crystal  space group  case  method  remark  result
trigonal TiMoCN  P-3m1, no. 164  -  DFT (PBEsol)  -  energy of formation -0.62 eV/atom
trigonal LiYbAg2SbP  P3m1, no. 156  1:1 superlattice  r2SCAN meta-GGA  -  density 7.652 g/cm³; mean distance to the nearest neighbour 2.707 Å; lattice constant a 4.385 Å; lattice constant c 7.147 Å; mean distance from P to its 10 nearest neighbours 2.891 Å; mean distance from Sb to its 10 nearest neighbours 3.026 Å
B2 PdAl  Pm-3m, no. 221  -  DFT (PBEsol)  -  density of states within about 0.4 eV of the Fermi level 0.321 states/eV per atom; shear modulus (Hill average) 55.38 GPa; Young's modulus (Hill average) 149.9 GPa; elastic constant C11 206.8 GPa; elastic constant C12 152.8 GPa; elastic constant C44 89.18 GPa
AgAu  Pmma  1 + 1 superlattice  HSE06 hybrid DFT  doubtful: the k-mesh, or the interpolation on it, may be too coarse  density of states within about 0.4 eV of the Fermi level 0.212 states/eV per atom
tetragonal BaSrCu6Si2 (barium strontium copper silicide)  P-4m2, no. 115  1:1 superlattice  HSE06 hybrid DFT  -  calculated band gap 0.00 eV
Rb2Cu2SSe  Amm2  -  r2SCAN meta-GGA  -  energy of formation -0.86 eV/atom
tetragonal SrSnN2 (strontium tin nitride)  I-42d, no. 122  -  HSE06 hybrid DFT  -  density 5.724 g/cm³; mean distance to the nearest neighbour 2.195 Å; lattice constant a 5.890 Å; lattice constant c 7.839 Å; mean distance from Sr to its 4 nearest neighbours 2.577 Å
fergusonite lutetium tantalate  C2/c, no. 15  -  r2SCAN meta-GGA  -  energy of formation -3.52 eV/atom